First-principles data

Ge-H bond cleavage in GeH(SiH3)(OH)-H (a cluster model of SiGe) by F⁻ in aqueous solution (3 added explicit waters, c(etchant) = 1 mol/L, associative path instead of the lowest path located) was studied in ωB97M-V/C-PCM//B3LYP-D4 (remark: this method missed its lab check; rough, as a constrained structure stands in for a saddle; ωB97M-V's barriers for Ge and SiGe are far above those from measured etch rates), where its Gibbs energy barrier at 25 °C (largest rise from the reactants or any minimum reached first) equals 138.3 kJ/mol. Within PBEsol ΔSCF on r2SCAN+rVV10 geometries, a Cl atom (bonded to Si and Co of the surface) of reacted TiCl4 (split into Cl3Ti (on Co and Si) and Cl (on Co and Si)) on uncovered (111) face of CoSi2 with a terminal silicon–cobalt–silicon trilayer (θ = 0.91 nm⁻²) (remark: its lab check passed, but had no case like this; other products may be lower) is found to have a core-level Cl 2p3/2 binding energy (from the Fermi level, calibrated to one measured line) of 198.98 eV. the gas-phase electron-impact dissociative ionization e + RuCl2(CO)4 → RuCl2(CO)3⁺ + CO + 2e was studied in r2SCAN-D4//ωB97X-D3(BJ) (remark: not checked against measurements), where its thermochemical threshold energy at 0 K equals 10.51 eV. Within transition-state theory on ωB97M(2)//PBE0-D3(BJ), the gas-phase reaction ZnH(OtBu) → Zn + tBuOH (remark: not checked against measurements) is found to have a log10 of the high-pressure rate constant in s⁻¹ (200 °C) of -16.0, a log10 of the high-pressure rate constant in s⁻¹ (300 °C) of -10.7 and a log10 of the high-pressure rate constant in s⁻¹ (400 °C) of -7.0. Within r2SCAN+rVV10, the reaction Hf(OtBu)4 → C16H35HfO4* + H* (by C-H scission; Hf(OtBu)4 = tetrakis(tert-butoxo)hafnium) at a full inhibitor layer of acetylacetone (enol) (bound by Hacac → C5H7O2* + ½ H2; 2.7 per nm²), less one molecule per cell, on bare Cu(111) slab (surface cell area 1.48 nm²) (remark: the inhibitors move aside, over an unknown barrier) is found to have a reacting C-H distance at the transition state of 1.76 Å, a reacting H-Cu distance at the transition state of 1.60 Å and a reacting C-Cu distance at the transition state of 2.15 Å. Si4O5N2/Si(001) interface with a nearby oxygen vacancy (a-Si4O5N2 side, 0.6 Å from interface 1, site with 2 Si nearest neighbors) was studied in HSE06 (remark: one site in one model; one charge is only metastable; this method missed its lab check), where its vertical level above valence band of Si (charge -2 to -1) equals 0.95 eV, its relaxation energy after the vertical transition (charge -2 to -1) equals 0.99 eV and its mass-weighted displacement ΔQ between the charge states (-1/-2) equals 2.5 amu^½ Å. polar orthorhombic (Pca21) HfO2 with Sn on 3.12% of the cation sites (stress-free, one quasi-random Hf31SnO64 cell) was studied in r2SCAN, where its mean static permittivity (at fixed strain) equals 21.6, its static permittivity along the long axis a (at fixed strain) equals 19.0, its static permittivity along b (at fixed strain) equals 23.6 and its static permittivity along the polar axis c (at fixed strain) equals 22.3. Within r2SCAN+rVV10, a surface Ru atom (bonded to 6 Al and 4 Ru, and to Cl of the adsorbate; 0.1 Å above the adsorbate-free surface's top heavy atom) beside intact adsorbed HCl on clean RuAl(110) (θ = 1.00 nm⁻²) (remark: at best metastable, as a reacted form is lower) is found to have a shortest bond length Ru-Al of 2.58 Å, a longest bond length Ru-Al of 2.63 Å, a shortest bond length Ru-Ru of 3.01 Å, a longest bond length Ru-Ru of 3.04 Å and a bond length Ru-Cl (to the adsorbate) of 2.56 Å. Within r2SCAN with semicore states, an In atom (bonded to 6 O at 2.07 to 2.51 Å) in amorphous InGaZnO_x (In/Ga/Zn molar ratio 2/1/1) (quenched sample no. 1, free of defects) (remark: such values missed their lab check, which had only other elements; a learned potential made the glass; the sign means little, as η is near 1) is found to have a quadrupole coupling C_Q of ¹¹⁵In of 239 MHz. Within r2SCAN-D4//ωB97X-D3(BJ), the polar dissociation of an isolated ZnHF molecule to ZnH⁺ and F⁻ by electron impact (remark: not checked against measurements) is found to have a thermochemical threshold energy at 0 K of 10.26 eV. Ti_Si in sinoite (Si2N2O) (charge -1, spin 1/2, about C1 symmetry, nucleus: O with 1 Si at 1.59 Å and 1 Ti at 1.84 Å, 1.84 Å from the atom with the most spin) was studied in r2SCAN on HSE06 geometries (remark: in a test radical the isotropic part was over 25% off the all-electron value), where its isotropic ¹⁷O hyperfine coupling a equals 5.23 MHz and its axial ¹⁷O hyperfine coupling b (A∥ = a + 2b) equals 1.43 MHz. Nb(CH3)3Cl2* + Si* → Nb(CH3)3Cl* + SiCl* on Si-terminated NbSi2(10-12) was studied in r2SCAN+rVV10//rev-vdW-DF2 (remark: the same calculation in rev-vdW-DF2 missed its lab check; the saddle has no imaginary mode on a rigid slab), where its activation barrier from the separately adsorbed reactants equals 0.46 eV. Within HSE06 + one-dimensional multiphonon theory, Hg on Al's site in wurtzite AlN in P63mc (net spin 2 μB at charge +1 and 1 μB at charge 0) (remark: from an extrapolated curve; other routes probably dominate; such values missed their lab check badly, and real capture can be far faster) is found to have a direct multiphonon capture cross-section at 300 K (hole capture at charge 0) of 3.8e-17 cm², a direct multiphonon capture cross-section at 150 K (hole capture at charge 0) of 5.4e-17 cm², a direct multiphonon capture cross-section at 450 K (hole capture at charge 0) of 3.1e-17 cm², a direct multiphonon capture coefficient at 300 K (hole capture at charge 0) of 3.5e-10 cm³/s and an activation energy of the capture cross-section near 300 K (hole capture at charge 0) of -0.01 eV. An O atom (bonded to 1 In and 3 Zn; 3.24 Å from the defect) at an O vacancy holding one H (charge +1; as H on metal; the missing O was bonded to 2 In and 2 Zn; nearest metals Zn at 1.8 Å, Zn at 2.3 Å, In at 2.5 Å, In at 2.6 Å and Zn at 2.8 Å) in amorphous In-Zn oxide (In:Zn = 1:3) was studied in r2SCAN (remark: such values missed their lab check; a learned potential made the glass), where its quadrupole coupling C_Q of ¹⁷O equals -1.74 MHz and its field-gradient asymmetry η equals 0.22. Within a mean-field microkinetic model on RPBE//rev-vdW-DF2 (worse than guessing on published processes), three-step thermal ALD of Mo on the Mo(110) surface with sequential MoCl5, HI and H2 exposures (doses: 10 Pa for 2 s then 100 Pa for 10 s then 100 Pa for 10 s, with 5 s purges) (remark: this model missed its lab check) is found to have a lowest temperature of the ALD window (scanned from 50 to 400 °C) of 250 °C and a highest temperature of the ALD window (scanned from 50 to 400 °C) of 400 °C. the reaction cyclo[C(CH(CH2)2)CHCC(CH3)(O)CHCH]* + O* → cyclo[C(CH(CH2)2)CCHC(CH3)(O)CCH]* + OH* on Ru(10-15) was studied in r2SCAN+rVV10//rev-vdW-DF2 (remark: not checked against measurements), where its reaction energy (each species adsorbed separately) equals 0.42 eV.